Computed values

Calculations on the aqueous cleavage of the Ta-O bond of TaO(OH)2-OTaO(OH)2 (a cluster model of Ta2O5) by H3PO4 (4 further explicit waters, etchant at 1 mol/L, a path on which the metal first binds the new group) with PBE0-D3(BJ)/SMD//B3LYP-D4 (remark: this method missed its lab check; the metal has fewer neighbors than in many solids, so may react far more easily than its film; the metal may hold too few waters; ωB97M-V's barriers on metals are below measured ones; forms with a further bridge, which can be much lower, were left out) yield a Gibbs free energy barrier at 25 °C (largest rise from the reactants or any preceding minimum) of 56.1 kJ/mol and a base-10 logarithm of the per-bond Eyring rate in s⁻¹ at 25 °C and an etchant concentration of 1 mol L⁻¹ of 3.0.
Calculations on Si–Si bond breaking by HF attack on SiH₂(SiH₃)-SiH₃ in water (cluster model for Si) (1 additional explicit water molecule(s), etchant 1 mol/L, associative pathway) with ωB97M-V/SMD//B3LYP-D4 (remark: this method missed its lab check) yield a Gibbs free energy barrier at 25 °C (largest rise from the reactants or any preceding minimum) of 149.2 kJ/mol, a base-10 logarithm of the per-bond Eyring rate in s⁻¹ at 25 °C and an etchant concentration of 1 mol L⁻¹ of -13.3 and a log10 of the bimolecular Eyring rate constant per bond (L mol⁻¹ s⁻¹, 25 °C, dilute limit) of -13.3.
With r²SCAN-D4/SMD//B3LYP-D4, we obtain for the aqueous cleavage of the Si-F bond of Si(OH)3-F by OH⁻ (6 further explicit waters, etchant at 1 mol/L, associative path) (remark: this method missed its lab check) a Gibbs free energy barrier at 25 °C (largest rise from the reactants or any preceding minimum) of 54.1 kJ/mol and a base-10 logarithm of the per-bond Eyring rate in s⁻¹ at 25 °C and an etchant concentration of 1 mol L⁻¹ of 3.3.
Calculations on the aqueous oxidation of the Ge-Si bond of GeH(OH)2-SiH3 (a cluster model of SiGe) by H2SO5 (3 further explicit waters, etchant at 1 mol/L, its parts already together, an alternative to the lowest path found, multistep oxidation) with PBE0-D3(BJ)/SMD//B3LYP-D4 (remark: this method missed its lab check; ωB97M-V's barriers for Ge and SiGe are far above those from measured etch rates) yield a Gibbs free energy barrier at 25 °C (largest rise from the reactants or any preceding minimum) of 80.8 kJ/mol.